CsGaCdBr₆ (P312)
functional: MACE-MPA-0 (machine-learned potential)
volume: 39.9 Å³ per atom

Sc₂InGa₂N₅ (I4mm)
functional: HSEsol
computed direct gap E_g,dir: 2.012 eV
hole eff. mass (directional harmonic avg.): 0.590 m_e

SrPtH₂ (R-3m), on the lattice of BaPtH2
functional: WC
computed electronic band gap: 1.45 eV

AuS₂Cl (C222₁)
functional: HSE06+D3
volume: 25.2 Å³ per atom

Nb₂AlC (R3m)
functional: RPA@r2SCAN
enthalpy of formation: -0.59 eV/atom

Au₆LiAg (Cmmm)
functional: PET-OMat-S (machine-learned potential)
aggregate shear-wave velocity V_S: 1.223 km/s
Debye temperature from elastic constants: 159.0 K

Mn₂B (dimanganese boride) (I4/mcm), +2% biaxial strain in the (100) plane
functional: MACE-MPA-0 (machine-learned potential)
remark: without LO-TO splitting
top zone-centre optical mode: 458 cm^-1

V₂GaN (R-3m)
functional: HSE
computed electronic band gap: 0.00 eV